First-principles data

Q: What does DFT (r2SCAN) give for Ti4NiRh intermetallic [P4/mmm, #123]?
A: The unscreened Drude plasma frequency ħω_p is 3.87 eV, the lowest principal unscreened plasma frequency is 2.94 eV, the lowest plasmon energy ħω_pl is 11.60 eV, the α_s (opaque sample) is 39 %, the luminous transmittance of a 10 nm thick film is 17 % and the width of the hyperbolic region is 0.00 eV.

Q: What does DFT (r2SCAN) give for IrCu2Zn intermetallic [I-4m2, #119]?
A: The width of the hyperbolic region is 0.00 eV and the average interband ε₂ between 800 and 2500 nm is 33.

Task: estimate the DFT (r2SCAN) result for PdAg4Au4 intermetallic [I4/mmm, #139].
Answer: C11 190 GPa, C12 93.4 GPa, C13 117 GPa, C33 154 GPa, C44 41.0 GPa and C66 14.4 GPa

Q: What does DFT (r2SCAN) give for manganese nickel arsenide (MnNiAs) [F-43m, #216]?
A: The on-site magnetic moment m_Mn is 3.74 Bohr magnetons, the on-site magnetic moment m_Ni is 0.20 Bohr magnetons and the on-site magnetic moment m_As is -0.07 Bohr magnetons.

Task: estimate the r²SCAN+rVV10 result for ordered MgTe0.5Se0.5 [P3m1, #156].
Answer: effective mass of electrons in the (001) plane 0.24 m₀ and electron effective mass along the c axis 0.22 m₀

Q: What does r²SCAN+rVV10 give for mercury(I) fluoride (HgF) [I4/mmm, #139]?
A: The effective mass of holes in the a–b plane is 2.0 m₀ and the m_h* (∥ c) is 45 m₀.

Task: estimate the DFT (r2SCAN) result for La2Pt3AgAl4 [P-4m2].
Answer: NN Pt–Al separation 2.50 angstrom, NN Ag–Al separation 2.57 angstrom and NN La–Pt separation 3.32 angstrom

Task: estimate the r²SCAN+rVV10 result for strontium uranium nitride (Sr4UN4) [C2/m, #12].
Answer: V/N 22.6 Å³/atom

Q: What does DFT (r2SCAN) give for lanthanum iridium gallium germanide (La2Ir3GaGe4) [P-4m2, #115]?
A: The germanium 4p occupation number per atom is 2.7 and the Ge 4p-band center vs. E_F (occupied states) is -3.72 eV.

Q: What does hybrid DFT (HSE06) give for Hg2PBrCl [C2/m, #12]?
A: The calculated minimum vertical gap between the valence and conduction bands is 2.90 eV, the calculated band gap including spin-orbit coupling is 2.09 eV and the calculated direct band gap with SOC is 2.82 eV.

Q: What does DFT (r2SCAN) give for Ba6Mn5OS15 [C222_1, #20]?
A: The ρ is 4.36 g/cc.

Q: What does r²SCAN+U give for lithium chromium fluoride (LiCrF4) [I4_1md, #109]?
A: The effective mass of electrons in the (001) plane is 7.7 m₀ and the electron effective mass along the c axis is 17 m₀.